## Sr2UCu2S5 (space group C2/m)
GGA-PBEsol results
E_form: -1.4 eV per atom

## vanadium(III) chloride (space group R-3), nanosheet, 1-layer-thick film
rev-vdW-DF2 results
average nearest-neighbor distance ⟨dNN⟩: 2.369 Å
vertical height h between the lowest and highest atoms: 2.728 Å
lattice parameter a: 5.939 Å

## Nb4B2SnGe (space group P-6m2)
r²SCAN results
mean atomic volume: 16 Å³ per atom

## HfCuZn (space group P-6m2), (11-20)-oriented surface, 12.8 Å slab
r2SCAN+SOC results
average DOS within approximately ±0.2 eV of the Fermi level: 0.801 states/eV per atom

## Ta3Zn2N (space group P4132), P_N center, 1 of 4 replaced
r²SCAN results
theoretical occupied-unoccupied gap: 0.000 eV

## LiSr2CuO4 (space group P4/mmm), K substituting for Li, 1 in 4
r²SCAN results
lattice parameter a: 5.620 Å
unit-cell edge length c: 3.401 Å
average bond length at the dopant site (4 nearest neighbors): 2.393 Å
atomic volume change ΔΩ/Ω0: 2.512 %

## YHfNi (space group P4/nmm), neutral Y vacancy, 24-atom cell
GGA-PBEsol results
average DOS within approximately ±0.4 eV of the Fermi level: 0.936 states/eV per atom

## LiRh4GaO8 (space group F-43m), Rh_Ga^0 center, 56-atom simulation cell
HSE results
theoretical maximum gap around the Fermi energy: 2.134 eV
theoretical occupied-unoccupied gap: 0.000 eV
M_tot per cell: 2 μ_B
max. atomic spin moment ms: 1.861 μ_B

## PdPtCo2Ge2 (space group P4mm), Co_Pd^0 center, 24-atom simulation cell
r2SCAN+rVV10 results
average DOS within approximately ±0.4 eV of the Fermi level: 0.508 states/eV per atom
spin polarization around the Fermi energy: -52.60 %
M_tot per cell: 8.375 μ_B
max. atomic spin moment ms: 1.477 μ_B

## Sn2PtS5Se, nanosheet
HSE results
remark: doubtful
ionisation energy: 6.9 eV

## Sc4TiIn5 (space group P4/mmm), (1 1 0)-oriented surface, 6.6 Å slab
HISS results
theoretical bandgap: 0.0 eV

## V2Rh3 (space group Immm)
r2SCAN+SOC results
average DOS within approximately ±0.2 eV of the Fermi level: 0.966 states/eV per atom

## kieserite-type H2MnSeO5, v_H^0 center, 36-atom simulation cell
GGA-PBEsol results
remark: not the ground state
M_tot per cell: 19 μ_B
max. atomic spin moment ms: 4.175 μ_B

## MnNi5Se8 (space group I-4m2), Fe_Ni center (6-fold site), 1 of 10 replaced
GGA-PBEsol results
remark: doubtful
average DOS within approximately ±0.4 eV of the Fermi level: 0.653 states/eV per atom
spin polarization around the Fermi energy: -11.65 %
M_tot per cell: 2.895 μ_B
max. atomic spin moment ms: 2.677 μ_B

## Hf4Bi2SbP (space group P-3m1), Zr_Hf center (3-fold site), dopant: Zr, 25%
GGA-PBEsol results
average DOS within approximately ±0.4 eV of the Fermi level: 0.312 states/eV per atom

## Ti2Rh3Cu, slab cut parallel to the (10-10) plane, film thickness ~7 Å, {211}-oriented with respect to the parent cubic axes, Mn in place of the outermost Cu
BEEF-vdW results
work function φ: 4.2 eV